Computed values

HSE06 hybrid DFT run on bixbyite In2O3 (space group Ia-3), interstitial O, charge -1, spin 1/2, about C1 symmetry, nucleus: In with 6 O at 2.14 to 2.23 Å, 3.64 Å from the atom with the most spin (remark: this charge is never the stable one; the isotropic part lacks core polarization) finished: principal ¹¹⁵In hyperfine coupling constant of smallest magnitude = -53.7 MHz, A(¹¹⁵In) principal value (second largest in magnitude) = -56.4 MHz, largest-magnitude principal value of the ¹¹⁵In hyperfine tensor = -56.8 MHz
LAK + Landauer transport run on interstitial O at an asymmetric Σ75 (3 -4 0)/(2 -11 10) GB in fcc Ir, 52.2°, MLIP stability rank 16/132 (rank 1 most stable), solute coverage 0.9 atoms/nm² (remark: the same calculation in r2SCAN missed its lab check on pure metals' clean boundaries) finished: RA_doped − RA_clean = 0.026 fΩ m², AR = 0.642 fΩ m², R̄ (incident from (3 -4 0) grain) = 56.4 %, R̄ (incident from (2 -11 10) grain) = 55.7 %, Landauer conductance per unit area = 0.8738 ×10¹⁵ S/m²
LAK on r2SCAN geometries run on a-Ga-Zn-O (cation ratio Ga:Zn = 2:1), Ga atom (neighbours O at 1.86, 1.87, 1.91 and 2.11 Å; nearest metal Ga at 2.65 Å; 4.86 Å from the defect) at an O vacancy holding one H (charge 0; as H on metal; the missing O was bonded to 2 Ga and 2 Zn; nearest metals Zn at 1.7 Å, Ga at 2.1 Å, Zn at 2.4 Å, Ga at 2.5 Å and Ga at 3.5 Å) (remark: not checked against measurements; a learned potential made the glass; the isotropic part lacks core polarization; this form is never the stable one in HSE06) finished: ⁶⁹Ga Fermi-contact hyperfine constant = 826 MHz, gallium-69 principal hyperfine value of least magnitude = 793 MHz, intermediate-magnitude principal value of the ⁶⁹Ga hyperfine tensor = 802 MHz, principal ⁶⁹Ga hyperfine coupling constant of largest magnitude = 884 MHz
ωB97M(2)//PBE0-D3(BJ) run on gas-phase reaction AlH(CH3)I → AlHI + CH3 (remark: not checked against measurements) finished: reaction enthalpy ΔrH at T = 298 K = 345.7 kJ mol⁻¹
r2SCAN ΔSCF run on amorphous HfO2 layer between (001)-oriented TiN electrodes with an additional 5.2 oxygen atoms per square nanometre, N atom (bonded to 5 Ti at 2.06 to 2.15 Å; 3.1 Å from the defect's centre; in the electrode's outer plane) at F on O's site (1.9 Å into the amorphous HfO2 from the electrode's outer plane) in a stack (remark: atoms' shifts narrowly missed their lab check; one small model of the interface; the stack has a lower, rebuilt form) finished: N 1s XPS peak position in binding energy (EF = 0, calibrated to one measured peak) = 396.63 eV, N 1s core-level shift (CLS) referenced to the mean binding energy within the electrode in the absence of the defect = -0.66 eV
r2SCAN+rVV10 run on slab model of the orthorhombic Pca21 ZrO2 (001) surface (free-standing, 6 cation layers), polar axis [001], (1×2) slab, 2 OH⁻/H⁺ adsorbed on the positive/negative faces and 1 Zr-site Si per 53 Å² cell, dopants in the first cation layer of the negatively polarized face (remark: not checked against measurements; sensitive to the arrangement of H) finished: vacuum-level step change ΔΔE_vac (doped minus undoped, positive minus negative side of the polarisation) = -0.96 eV
PBEsol on HSE06 geometries run on β-gallium(III) oxide (space group C2/m, #12), Na_Ga defect, charge -1, spin 1/2, on the Ga site with 6 O at a mean 2.00 Å, about C1 symmetry, nucleus: Ga with 4 O at 1.83 to 1.85 Å, 3.16 Å from the atom with the most spin (remark: the isotropic part lacks core polarization) finished: isotropic hyperfine parameter a(⁶⁹Ga) = -11.9 MHz, ⁶⁹Ga anisotropic hyperfine parameter b (A∥ = a + 2b) = 0.39 MHz
HSE06 on r2SCAN geometries run on amorphous In-Ga-Zn oxide (In:Ga:Zn = 2:2:1), O atom (bonded to 1 In, 1 Ga and 1 Zn; 3.06 Å from the defect) at interstitial H (charge -1; as H on metal; nearest metals In at 1.7 Å, Ga at 2.5 Å, Ga at 2.6 Å, Zn at 3.2 Å and Ga at 3.3 Å) (remark: such values missed their lab check; a learned potential made the glass; usually not the lowest form at this charge; includes a lasting rearrangement of the glass; the sign means little, as η is near 1) finished: ¹⁷O QCC (C_Q) = -3.49 MHz
r2SCAN+rVV10 run on diamond (111) (H-terminated apart from the reacting site), reaction H(g) + Cl* → HCl(g) (abstraction by a radical) at a surface C atom, with an H-terminated C neighbour, 0.88 nm² supercell (remark: not checked against measurements) finished: energy of adsorption before reaction, with negative values for bound states = -0.05 eV, energy of the separated products relative to the separated reactants = -0.87 eV, reaction energy from separated reactants to adsorbed products, before desorption = -1.06 eV, desorption energy of the gaseous product = 0.19 eV
r2SCAN+rVV10 run on polar Pca2₁ phase of ZrO2 with 12.5 cat.% Sc and 12.5 cat.% Ta, stress-free, one Zr24Sc4Ta4O64 SQS, homogeneous ferroelectric reversal along the tetragonal-mediated path (remark: not checked against measurements) finished: transition-state energy for polarization switching, relative to the initial polar state = 51.9 meV per formula unit, relative energy of the reversed state (initial state = 0, dopants not redistributed) = -0.5 meV per formula unit, Psp (half the switching charge along c) = 54.1 μC cm⁻²
GGA-PBEsol run on a stack of amorphous SiO2 between Ru(0001) electrodes with 1.1 more O per nm² (remark: one small model of the interface) finished: Bader electrons gained by the electrode per unit interface area = -1.44 per nm²
LAK on r2SCAN geometries run on a-In-Ga-O (cation ratio In:Ga = 2:1), O atom (bonded to 3 In and 1 Ga at 1.95 to 2.30 Å), quenched, defect-free, sample ID 1 (remark: such values missed their lab check; a learned potential made the glass) finished: ¹⁷O QCC (C_Q) = -1.20 MHz
ωB97M-V//ωB97X-D3(BJ) run on gas-phase dissociation MoOCl(OiPr)⁺ → MoCl(OiPr) + O⁺ (remark: not checked against measurements) finished: reaction energy for dissociation at 0 K = 12.33 eV
RPBE//rev-vdW-DF2 run on cubic scandium dodecaboride (remark: not checked against measurements) finished: E_form = -0.21 eV/atom
DD-r2SCAN run on zinc-blende ZnS, V_S defect, minimum-energy configuration at every charge state (remark: not checked against measurements) finished: lowest eigenvalue of the elastic dipole tensor in charge state -1, with the Fermi level at the VBM (positive for lattice expansion) = -13.6 eV, middle eigenvalue of the elastic dipole tensor, charge state -1, EF at the valence band maximum (positive for lattice expansion) = -13.6 eV, largest principal value of the elastic dipole tensor in charge state -1 with the Fermi level at the VBM (positive for lattice expansion) = -8.4 eV
ωB97X-D3(BJ) run on gaseous MoO2I finished: magnitude of the dipole moment = 2.28 D
ωB97X-D3(BJ) run on gaseous GaF3(PMe3)⁻, doublet, in loosely held pieces, anion of: trifluoro(trimethylphosphine)gallium finished: distance between the closest pair of gallium and fluorine atoms = 1.826 Å, Ga–P distance = 4.770 Å
rev-vdW-DF2 run on the reaction SiC* → C* + Si* on Al/Sc-terminated Al3Sc(111) (remark: not checked against measurements; an adsorbed atom has sunk below the surface) finished: reaction energy at infinite separation of the adsorbed species = -0.88 eV
transition-state theory with Eckart tunneling on PBE0-D3(BJ)//ωB97X-D3(BJ) run on gas-phase reaction Mo(N(CH3)2)4 + SiH3OH → Mo(N(CH3)2)3(OSiH3) + HN(CH3)2, second reactant: a molecular model of a lone silanol, in its smallest model; surface modeled: silica (remark: not checked against measurements; overstated, as the saddle lies below the reactants) finished: log10 k_HPL at 100 °C (k in cm³/molecule/s) = -13.2, log10 k_HPL at 200 °C (k in cm³/molecule/s) = -13.6, log10 k_HPL at 300 °C (k in cm³/molecule/s) = -13.7, log10 k_HPL at 400 °C (k in cm³/molecule/s) = -13.9
HSE06 hybrid DFT run on Er-doped wurtzite GaN with Er on 33.3% of cation sites, zero stress, one Ga32Er16N48 special quasirandom structure (SQS) (remark: not checked against measurements) finished: static relative permittivity εr normal to c at constant strain = 10.63, static dielectric constant along c at fixed strain = 13.61
HSE06 on r2SCAN+rVV10 geometries run on monoclinic HfO2 (P21/c) alloyed with Te at 12.5% of the metal sites, zero stress, one Hf28Te4O64 special quasirandom structure (SQS) (remark: not checked against measurements) finished: top of the occupied states relative to that of the polar Pca2_1 phase, anion-aligned = 0.10 eV, anion-aligned conduction band edge, with the polar Pca21 phase's conduction band edge as zero = -0.19 eV
r2SCAN+rVV10 run on anatase TiO2 co-doped with 2 La on Ti and 2 F on O sites per 8 formula units, lowest in energy of the arrangements tried, relaxed to σij = 0, P-1 space group (remark: not checked against measurements; the anatase cell is partly reconstructed) finished: mean bond distance around Ti = 1.906 Å, effective coordination number of Ti = 5.3, mean bond distance around La = 2.442 Å, effective coordination number of La = 6.8
PBEsol on rescaled r2SCAN geometries run on IrO2 (space group P42/mnm), H trapped at a vacancy of Ir, H next to 1 O, including the vacancy's formation, H taken from H2 gas, removed Ir referred to the pure element (remark: not checked against measurements) finished: solution energy E_sol excluding zero-point energy = 1.30 eV, ZPE-corrected solution energy (ZPE from r2SCAN) = 1.46 eV
r2SCAN + defect scattering theory run on tetragonal molybdenum disilicide (space group I4/mmm, #139), Ru_Mo defect (remark: not checked against measurements; only the initial slope, as a whole at.% may add far less; may not be converged with the cell's size) finished: isotropic average of the dilute-limit defect resistivity per at.% = 103 μΩ cm per at.%, residual resistivity increase per at.% of defects along [100], dilute limit = 119 μΩ cm per at.%, c-axis residual resistivity per atomic percent in the dilute limit = 71.9 μΩ cm per at.%